Simulation summary

At the r²SCAN level, SnGaInLa [Pmmm, orthorhombic] shows a real part of the dielectric function at 633 nm of -20 and a dielectric loss factor ε″ at 633 nm wavelength of 24. According to r²SCAN, PtVHf₂ [P4/mmm, tetragonal] has a real part of the dielectric function at 633 nm of 2.8 and a dielectric loss factor ε″ at 633 nm wavelength of 22. At the r²SCAN level, Ir₅WV₂ [Pbam, orthorhombic] shows a real part of the dielectric function at 633 nm of -4.0 and a dielectric loss factor ε″ at 633 nm wavelength of 37. According to r²SCAN, ScYS₂ [R3m, rhombohedral] has a real part of the dielectric function at 633 nm of -6.9 and a dielectric loss factor ε″ at 633 nm wavelength of 6.8. According to r²SCAN, LaPO [Cmcm, orthorhombic] has a real part of the dielectric function at 633 nm of 2.9 and a dielectric loss factor ε″ at 633 nm wavelength of 0.76. According to r²SCAN, Al₃PtIrNiZr₃ [P6̄, hexagonal] has a real part of the dielectric function at 633 nm of 5.9 and a dielectric loss factor ε″ at 633 nm wavelength of 25. According to r²SCAN, Sn₃Ti₅As [P6₃/mcm, hexagonal] has a real part of the dielectric function at 633 nm of 1.7 and a dielectric loss factor ε″ at 633 nm wavelength of 17. At the r2SCAN+rVV10 level, ZrInNiTe₃ [P2₁/m, monoclinic] shows a real part of the dielectric function at 633 nm of 7.1 and a dielectric loss factor ε″ at 633 nm wavelength of 14. At the r²SCAN level, Ga₂Ag₃Sr₂ [Cmcm, orthorhombic] shows a real part of the dielectric function at 633 nm of -4.4 and a dielectric loss factor ε″ at 633 nm wavelength of 14. According to r²SCAN, Os₂ThGe₂ [I4/mmm, tetragonal] has a real part of the dielectric function at 633 nm of 11 and a dielectric loss factor ε″ at 633 nm wavelength of 9.9. According to r²SCAN, Sc6C2AsSe3 [C2/m] has a real part of the dielectric function at 633 nm of 15 and a dielectric loss factor ε″ at 633 nm wavelength of 8.0. At the r²SCAN level, CrTiGe [I4/mmm, tetragonal] shows a real part of the dielectric function at 633 nm of -1.2 and a dielectric loss factor ε″ at 633 nm wavelength of 23.